## NiCl2 adsorbed on Al-terminated Ni2Al3(10-11)
detailed balance with unit sticking on r²SCAN+rVV10//rev-vdW-DF2 results
remark: the same calculation in rev-vdW-DF2 missed its lab check on binding energies
common logarithm of the desorption rate coefficient k_des in s⁻¹ at 200 °C: -39.6
common logarithm of the desorption rate coefficient k_des in s⁻¹ at 300 °C: -29.8
common logarithm of the desorption rate coefficient k_des in s⁻¹ at 400 °C: -22.9

## Al(CH₃)Cl₂* → AlCl₂* + CH₃* on aluminum-terminated D0₂₃-phase ZrAl₃(110)
harmonic transition-state theory on r²SCAN+rVV10//rev-vdW-DF2 results
remark: the same calculation in rev-vdW-DF2 missed its lab check on barriers
log10(k_1/s⁻¹), forward step, T = 200 °C: 9.1
log10(k_1/s⁻¹), forward step, T = 300 °C: 9.6
log10(k_1/s⁻¹), forward step, T = 400 °C: 10.0
log10 of the reverse rate constant in s⁻¹ at 300 °C, per site at unit coverages: 12.5
log10 of the fraction of gas-phase collisions with the surface that lead to reaction at 300 °C: 0.0